With HSE06, we obtain for H_i defect in amorphous In-Hf oxide, cation ratio In:Hf = 5:1 (mean over samples) (remark: a learned potential made the glass; not checked against measurements; the RPA puts such levels lower in energy) a (+1/-1) transition level below the conduction band minimum (most stable site for each charge state, hydride only for charge -1) of -0.98 eV.

Calculations on Bi on Mo's site in 2H-MoS2 [P63/mmc] with DD-RSH-CAM (remark: spin-orbit coupling matters here, and is left out; a charge may not be stable; this method missed its lab check) yield an Ec − ε(2-/-) of 0.17 eV.

Calculations on interstitial oxygen in amorphous InGaZnO₄ quenched at 270 K/ps (at a site where it rests at charge 0 as a peroxide ion, with O bonded to In at 2.15 Å, In at 2.21 Å, Zn at 2.36 Å, and O bonded to Zn at 1.99 Å, Zn at 2.12 Å) with r²SCAN (remark: a learned potential made the glass; not checked against measurements, and a related check on crystals missed; the RPA puts such levels lower in energy; one site in one model) yield an Ec − ε(2-/0) of 0.74 eV.

Calculations on O_i in a-In-Ga-Zn-O (In:Ga:Zn = 3:1:1) (at a site where it rests at charge 0 as a peroxide ion, with O bonded to In at 2.26 Å, In at 2.29 Å, In at 2.31 Å, and O bonded to In at 2.27 Å, In at 2.28 Å) with r²SCAN (remark: a learned potential made the glass; not checked against measurements, and a related check on crystals missed; the RPA puts such levels lower in energy; one site in one model; includes a lasting rearrangement of the glass) yield an Ec − ε(2-/0) of 0.11 eV.

Calculations on O_i in a-In-Ga-Zn-O (In:Ga:Zn = 1:1:2) (at a site where it rests at charge 0 as a peroxide ion, with O bonded to Ga at 1.89 Å, Ga at 1.97 Å, and O bonded to Zn at 2.10 Å, In at 2.14 Å) with DD-PBE0 (remark: a learned potential made the glass; not checked against measurements, and a related check on crystals missed; a single hole may be bound too weakly; one site in one model; includes a lasting rearrangement of the glass; a lower form of another sort isn't counted) yield an Ec − ε(2-/-) of 2.16 eV and an ε(2-/-) − Ev of 1.41 eV.